Computed values

| Formula | Space group | System | Functional | Result | experiment |
|---|---|---|---|---|---|
| TiAlN (100) surface | I-4m2, No. 119 | 4.2 Å film | r²SCAN | average nearest-neighbor distance 1.984 angstrom; film thickness t from the outermost nuclear positions 2.476 angstrom; shortest interatomic distance 1.968 angstrom | - |
| LiNbO3-type ZnSnO3 | R3c, No. 161 | Pd_Zn, 1 in 8 | GGA-PBEsol | substitution energy 3.53 eV | - |
| La2Co5B4 | Fmmm, No. 69 | - | HSE | density of electronic states g(E) within roughly 0.4 eV on either side of the Fermi level 0.257 states/eV per atom | - |
| SiO2 (001) surface | P2_1/c, No. 14 | 4.1 Å film | GGA-PBEsol | electron affinity 2.78 eV | SiO2 (amorphous): electron affinity = 0.9 eV (300 K, approximate) |